First-principles data

Within DFT-LDA, Al2NY6 (space group Fm-3m) (remark: doubtful: it includes the strain energy of another functional's geometry) is found to have a formation energy per atom of -0.7 eV atom⁻¹.